intermediate in the aqueous cleavage of the Si-O bond of Si(C(CH3)3)(OH)2-OSiH3 (a cluster model of a low-k film or a silane's monolayer) by OH⁻, 3 further explicit waters, etchant at 1 mol/L, associative path; at this point: adduct | ωB97M-V/SMD//B3LYP-D4 | Si-O Wiberg bond order (bond to the leaving group) 0.54 | intrinsic atomic orbital charge on the central Si 1.73 e | intrinsic atomic orbital charge on the leaving O -1.04 e
amorphous InGaZnO4 generated with a cooling rate of 3 K/ps, O atom (bonded to 1 In, 1 Ga and 1 Zn; 2.63 Å from the defect) at an O vacancy holding one H (charge +1; as H on metal; the missing O was bonded to 1 In, 1 Ga and 2 Zn; nearest metals Ga at 1.9 Å, Zn at 2.1 Å, Zn at 2.5 Å, In at 2.6 Å and Ga at 3.5 Å) | LAK on r2SCAN geometries (remark: such values missed their lab check; a learned potential made the glass) | quadrupole coupling C_Q of ¹⁷O 5.89 MHz
α-cristobalite SiO2(101) with 4.9 single silanols per nm², adsorbed product of the step O-H* + Hf(OEt)4 → O-Hf(OEt)3* + EtOH, coverage 0.61 per nm² | r2SCAN on r2SCAN+rVV10 geometries (remark: the product may have lower forms) | shift of the vacuum level by the adsorbate (relative to the adsorbate-free surface) -0.28 eV
fluorinated (-111) facet of m-HfO2 carrying 18.3 F per square nanometre, ligand transfer F* + Hhfac → hfac* + HF, which hands hfac to a top Hf atom (originally bonded to 5 F and 3 O), surface unit cell of 1.31 nm² | HSE06-D3(BJ)//r2SCAN+rVV10 (remark: r2SCAN+rVV10 missed its lab check on barriers; includes a rearrangement after desorption; the barrier may be largely the molecule's release from another site; the starting site has a lower form; the surface is metastable, as it has a lower form) | overall barrier (largest rise from any state to a later one, desorption included) 1.23 eV
Mo((CH3)3CN)Cl2 adsorbed on Mo(110) | optB88-vdW//rev-vdW-DF2 (remark: the same calculation in rev-vdW-DF2 missed its lab check; a bond is so stretched that an adsorbate may be little more than its pieces; some starts fell apart, so it may be short-lived) | formation energy (against Mo(s), CH4(g), NH3(g), HCl(g) and H2(g)) -1.58 eV
monoclinic (P21/c) ZrO2 with La on 6.25% and Ce on 3.12% of cation sites and compensating vacancies on 1.56% of O sites, zero external stress, random alloy modelled by one Zr29La2CeO63 SQS | DFT (r2SCAN) (remark: not checked against measurements) | mean optical permittivity 4.90
loss of one H atom from adsorbed Ni(CH2CHCH2)2 to the Al/Ni-terminated NiAl(110) surface, leaving Ni(CH2CHCH2)(CH2CHCH)* and H* | rev-vdW-DF2 (remark: this method missed its lab check) | activation barrier from the adsorbed reactant 0.64 eV | energy of the transition state relative to the gas-phase reactant -0.32 eV
hybrid organosilica glass (SiCOH) with CH2 substituted for one in four bridging oxygens (simulation cell Si32C16O48H32), reaction Si-O + HBr → Si-Br + H-O of one molecule with one Si-O bond, for one 1.62 Å bond taken as typical, leaving O linking 2 Si at 136°, attacked Si 4-fold coordinated by O, before uptake of the gas molecule | r2SCAN+rVV10 (remark: the glass is a bond-switching model) | Bader charge of the attacked Si 3.26 e | Bader charge of the leaving O -1.64 e
clean Ge(111)-2×2 with adatoms, reaction SiH4(g) → SiH3* + H* (dissociative adsorption; SiH3 goes to the Ge rest atom and H to the Ge adatom) at an adatom and the nearest rest atom (bare Ge and bare Ge), 1.66 nm² cell | HSE06-D3(BJ)//r2SCAN+rVV10 (remark: not checked against measurements) | adsorption energy before reaction (negative if bound) -0.37 eV | reaction energy (from the separated reactants to the product) -1.09 eV
Rh_ad on Rh/Si-terminated RhSi(010) (MnP type), bulk-terminated surface | RPBE (remark: the same calculation in r2SCAN missed its lab check on pure metals' adatoms; a lower path may exist) | migration barrier (across [100]) 2.16 eV | activation energy of diffusion, formation plus migration (across [100], stoichiometric crystal at 300 °C) 2.51 eV
Sb (single atom) / free-standing pristine hexagonal SiO2 bilayer | rev-vdW-DF2 on r2SCAN+rVV10 geometries (remark: the same calculation in r2SCAN+rVV10 missed its lab check) | binding energy (at its deepest site, against the free atom, positive if bound) 0.15 eV
Si3≡Si• dangling bond near the Al2O3/Si(001) interface, 0.9 Å into the Si from interface 1, the upper (001) face of Si against Al2O3, total charge 0, reaction: Si-H + H′2 → Si-H′ + HH′ | DFT (r2SCAN) (remark: one path at one site in one model; the same calculation in HSE06 missed its lab check) | reaction energy (final less initial state) 0.00 eV
H interstitial in amorphous In-Ga-Zn-O (In:Ga:Zn = 2:2:1), 168-atom model no. 6, E_F = E_CBM, chemical potential from ½H2 | HISS (remark: a learned potential made the glass; not checked against measurements) | formation energy at the most stable site (charge +1) -0.82 eV | formation energy at the most stable site (charge -1, counting only the hydride at -1) 0.13 eV
otherwise clean GaN(10-10) surface, reaction Al(CH3)3(g) + NH2* → NH(Al(CH3)2)* + CH4(g) (exchange with a surface group; the two bonds swap partners) at a surface Ga atom, H on an adjacent N, 1.32 nm² surface cell | HSE06-D3(BJ)//r2SCAN+rVV10 (remark: not checked against measurements) | adsorption energy before reaction (negative if bound) -2.42 eV | reaction energy (from the separated reactants to the separated products) -1.98 eV | reaction energy (from the separated reactants to the adsorbed products, before desorption) -2.10 eV | desorption energy of the gaseous product 0.12 eV
AlMe2(OiPr) adsorbed on bare Si0.5Ge0.5(100), with buckled dimers (p(2×2)), intact molecule, surface coverage 0.82 nm^-2 | r2SCAN+rVV10 (remark: this method missed its lab check; one random arrangement of the alloy; counts from the monomer, though the vapour can be largely dimers; at best metastable, as a reacted form is lower in r2SCAN+rVV10) | adsorption energy (negative if bound) -2.63 eV
clean TiN(100) surface, reaction Hf(NEtMe)4 → Hf(NEtMe)3* + NEtMe* (Hf(NEtMe)4 = tetrakis(ethylmethylamido)hafnium), 1.16 nm² surface unit cell, gas-phase pressure of 10 Pa | transition-state theory on rev-vdW-DF2//r2SCAN+rVV10 (remark: this method missed its lab check on sticking probabilities; crowded by its periodic images; the product can fall back, so it assumes a further step that takes 1 s; with estimated vibrations) | log10 of the net rate per site in s⁻¹, ignoring competing reactions (150 °C) -4.6 | log10 of the net rate per site in s⁻¹, ignoring competing reactions (250 °C) -3.9 | log10 of the net rate per site in s⁻¹, ignoring competing reactions (350 °C) -6.0 | log10 of the net rate per site in s⁻¹, ignoring competing reactions (450 °C) -8.2